Pd2NiTi3Ge3 (Amm2); mBEEF; volume 15 Å³ per atom
Ir3Cr (Pm-3m); r2SCAN meta-GGA; lowest optical phonon at the zone centre (negative if imaginary) 129.7 cm⁻¹
PdNiAuIn (Pmmm), -1% biaxial strain in the (001) plane; AM05; density of states within about 0.2 eV of the Fermi level 0.283 states/eV per atom; energy relative to the unstrained cell 2.418 meV/atom; mean in-plane stress, positive in tension -2.497 GPa
Zn3Mg3S2Te2Se2 (Cm); DFT (PBEsol); electron effective mass 0.15 electron masses
Mn2AlIn (P4/mmm); r2SCAN meta-GGA; lattice constant a 2.875 Å; lattice constant c 3.905 Å; density 6.473 g/cm³; mean distance to the nearest neighbour 2.819 Å; mean distance from Al to its 12 nearest neighbours 2.838 Å; mean distance from In to its 12 nearest neighbours 2.838 Å
Pb4SSeTe2 (R3m); MACE-MPA-0 (machine-learned potential); formation energy -0.3 eV per atom
Co2TaTiSi2 (Amm2), -2.4% equibiaxial strain in (010); rev-vdW-DF2; volume 13 Å³ per atom
CsBi2F7 (Cmmm), +0.75% uniaxial strain along [001]; HSE06 hybrid DFT; lowest optical phonon at the zone centre (negative if imaginary) -97.14 cm⁻¹
Zr5HfN6 (P4/mmm); DFT (PBEsol); bulk modulus 272 GPa
wurtzite cadmium(II) sulfide; RS-DDH; calculated band gap 2.3 eV; vs measured: band gap = 2.42 eV (bulk)
NaNbTe2 (P-6m2); DFT-LDA; electron effective mass 0.48 electron masses
CaGeTe2 (R-3m); DFT (PBEsol); elastic Debye temperature 254.4 K